Simulation summary

Within RPBE on rescaled r2SCAN geometries, O bound to the Ta vacancy in tantalum nitride TaN (P-62m, No. 189) (most stable of the nonequivalent Ta vacancy sites, O with 3 Ta and 6 N neighbors) (remark: not checked against measurements) is found to have a binding energy of interstitial O to the vacancy (positive if they attract, without zero-point energy) of 0.31 eV and a binding energy of interstitial O to the vacancy (positive if they attract, with zero-point energy from r2SCAN) of 0.32 eV.
H_i near the a-HfO2/a-In3GaZn2O8 interface (0.8 Å inside a-In3GaZn2O8 from interface 2, coordinated by 1 O (q = +1) or 1 In (q = -1)) was studied in HSE06 (remark: one site in one model), where its net spin moment (charge state -1) equals 0.00 μB, its length of the H atom's shortest bond, to In (charge state -1) equals 1.789 Å and its intrinsic atomic orbital (IAO) charge of the H atom (charge state -1) equals -0.24 e.
gaseous InCl3(NMe3) (name: trichloro(trimethylamine)indium) was studied in B2GP-PLYP-D3(BJ)//ωB97X-D3(BJ) (remark: not checked against measurements), where its vertical ionization energy equals 10.77 eV, its adiabatic ionization energy (the cation is in loosely held pieces) equals 9.01 eV, its adiabatic electron affinity equals 1.28 eV and its anion vertical detachment energy equals 2.48 eV.
Within rev-vdW-DF2, the reaction MoO2Cl2* → MoOCl2* + O* on Si-terminated tetragonal MoSi2(112) precovered with 8.1 Cl per nm² (1.24 nm² cell) (remark: this method missed its lab check on clean surfaces' barriers; the surface itself rearranges; the layer rearranges into a higher form than its reference, and a lower one may exist; it may split as it lands; the layer has a lower arrangement that the search missed; may include a further rebuilding of the surface) is found to have an activation barrier from the adsorbed reactant of 0.30 eV.